Computed values

Nb2Cu2GeSi [P4mm]
functional: DFT-r2SCAN
4p orbital population per Ge atom (occupied states): 3.1
barycentre of the filled part of the Ge 4p band referenced to the Fermi energy: -4.11 eV
3p orbital population per Si atom (occupied states): 3.1
barycentre of the filled part of the Si 3p band referenced to the Fermi energy: -4.21 eV

Sr2Pd2In [Fdd2]
functional: DFT-r2SCAN
electric field gradient Vzz at Sr: -5.35 ×10²¹ V/m²
EFG asymmetry parameter η at the Sr site: 0.70
unsigned quadrupole coupling constant (QCC) of Sr: 39.5 MHz
highest-frequency Sr NQR line: 6.31 MHz
electric field gradient Vzz at Pd: -9.13 ×10²¹ V/m²
EFG asymmetry parameter η at the Pd site: 0.69

tetragonal Al₄Ba₂SnZn₃ [P4̄m2]
functional: DFT-r2SCAN
average partial charge on barium by Bader partitioning: 1.16 e
average partial charge on zinc by Bader partitioning: -0.90 e
average partial charge on aluminum by Bader partitioning: 0.41 e
average partial charge on tin by Bader partitioning: -1.27 e

rhombohedral K₂P₂Rb₂Zn [R3̄m]
functional: DFT-HSE06
computed bandgap energy: 1.52 eV

tetragonal Fr₂NpO₄ [I4/mmm]
functional: DFT-r2SCAN
computed bandgap energy: 1.66 eV

orthorhombic CaMg₂O₇Ti₂ [Imm2]
functional: DFT-r2SCAN
c-axis hole mass mh,c: 1.0 m₀
hole effective mass along a: 1.4 m₀

trigonal Cl₆KMgU [P3̄1c]
functional: r2SCAN+U
E above hull: 39 meV per atom
mass per unit volume: 3.09 g/cm3

Chevrel-phase Mo₆S₈U
functional: DFT-r2SCAN
μ0M: 0.092 T
P(EF): 48 %

tetragonal AgMg₅Pt₄ [P4/mmm]
functional: DFT-r2SCAN
electronic density of states at the Fermi level N(EF): 0.22 per eV per atom

tetragonal CoLaSn₅ [P4/mmm]
functional: DFT-r2SCAN
bulk elastic modulus: 63 GPa

MoPd2Au [P4/mmm]
functional: DFT-r2SCAN
Mo 4d PDOS at EF (states/eV/Mo atom): 1.05
Pd 4d PDOS at EF (states/eV/Pd atom): 0.34
Au 5d PDOS at EF (states/eV/Au atom): 0.15

tetragonal AgPd [I4₁/amd]
functional: DFT-r2SCAN
imaginary part of the interband dielectric function at 3 eV: 9.9
imaginary part of the interband dielectric function at 5 eV: 4.6

CaMn6SiO12 [I41/acd]
functional: r2SCAN+U
3d orbital population per Mn atom (occupied states): 4.9
normalized first moment of the occupied Mn 3d projected density of states about the VBM: -3.97 eV
3p orbital population per Si atom (occupied states): 0.9
normalized first moment of the occupied Si 3p projected density of states about the VBM: -5.78 eV
2p orbital population per O atom (occupied states): 5.1
normalized first moment of the occupied O 2p projected density of states about the VBM: -3.82 eV

trigonal F₆FePbTl [P3]
functional: r2SCAN+U
electric field gradient Vzz at Tl: -0.72 ×10²¹ V/m²
EFG asymmetry parameter η at the Tl site: 0.00
electric field gradient Vzz at Pb: -9.02 ×10²¹ V/m²
EFG asymmetry parameter η at the Pb site: 0.00
electric field gradient Vzz at Fe: 2.60 ×10²¹ V/m²
EFG asymmetry parameter η at the Fe site: 0.00

GdIBr [Pm]
functional: r2SCAN+rVV10
minimum gadolinium–bromine bond distance d_min: 2.94 Å
minimum gadolinium–iodine bond distance d_min: 3.11 Å

monoclinic Bi₃MnS₆ [P2₁/m]
functional: DFT-r2SCAN
largest local spin moment inside an integration sphere: 3.65 μ_B